First-principles data

Zr6O (space group R-3), no spin; r2SCAN meta-GGA; theoretical density 6.54 g/cc; atomisation energy per atom 6.16 eV atom⁻¹; density of states at the Fermi level 0.412 per eV per atom
BaInAlSe4 (space group P4/nbm); r²SCAN+rVV10; theoretical density 4.62 g/cc; energy relative to competing phases 9 meV atom⁻¹; atomisation energy per atom 4.15 eV atom⁻¹
Al2Hf5N3 (space group R-3m); r2SCAN meta-GGA; theoretical density 11.09 g/cc; energy relative to competing phases 33 meV atom⁻¹; atomisation energy per atom 6.65 eV atom⁻¹; density of states at the Fermi level 0.34 per eV per atom
Be15MnS16 (space group I-43m); r2SCAN meta-GGA; theoretical density 2.45 g/cc; energy relative to competing phases 20 meV atom⁻¹; atomisation energy per atom 4.55 eV atom⁻¹
InSn2S4 (space group P21/m); r²SCAN+rVV10; theoretical density 4.92 g/cc; energy relative to competing phases 45 meV atom⁻¹; atomisation energy per atom 3.67 eV atom⁻¹
MnRh16Pt7 (space group Cm); r2SCAN meta-GGA; theoretical density 14.97 g/cc; energy relative to competing phases 37 meV atom⁻¹; atomisation energy per atom 5.48 eV atom⁻¹; density of states at the Fermi level 1.38 per eV per atom
Y3BiRu4O14 (space group R-3m); r2SCAN meta-GGA; theoretical density 6.91 g/cc; energy relative to competing phases 4 meV atom⁻¹; atomisation energy per atom 5.77 eV atom⁻¹
cubic SrTiO3 (space group Pm-3m); r²SCAN+rVV10; theoretical density 5.15 g/cc [expt.: density = 5.12 g/cm³ (tausonite, cubic perovskite)]
LiNi2F5 (space group Cmcm); r2SCAN meta-GGA; theoretical density 3.91 g/cc; energy relative to competing phases 63 meV atom⁻¹; atomisation energy per atom 4.33 eV atom⁻¹
Ra19In9N9 (space group C2/m); r²SCAN+rVV10; theoretical density 7.41 g/cc; energy relative to competing phases 18 meV atom⁻¹; atomisation energy per atom 3.16 eV atom⁻¹; density of states at the Fermi level 0.29 per eV per atom
Nb2Fe3Co (space group P63/mmc); r²SCAN+rVV10; theoretical density 8.49 g/cc; energy relative to competing phases 50 meV atom⁻¹; atomisation energy per atom 5.60 eV atom⁻¹; density of states at the Fermi level 1.12 per eV per atom
Ir2Ga (space group Pnma); r²SCANh; theoretical density 18.01 g/cc; energy relative to competing phases 77 meV atom⁻¹
Pb4SnSe5 (space group R-3m); r²SCAN+rVV10; theoretical density 7.82 g/cc; energy relative to competing phases 10 meV atom⁻¹; atomisation energy per atom 3.56 eV atom⁻¹
Hg3Cd8WTe12 (space group P1); r²SCAN+rVV10; theoretical density 6.49 g/cc; energy relative to competing phases 158 meV atom⁻¹; atomisation energy per atom 2.37 eV atom⁻¹; density of states at the Fermi level 0.02 per eV per atom
Ni5B3 (space group I4/mcm); r2SCAN meta-GGA; theoretical density 8.02 g/cc; energy relative to competing phases 38 meV atom⁻¹; atomisation energy per atom 5.48 eV atom⁻¹; density of states at the Fermi level 0.45 per eV per atom
Ba2LaNbO6 (space group C2/m); r2SCAN meta-GGA; theoretical density 6.18 g/cc; atomisation energy per atom 6.44 eV atom⁻¹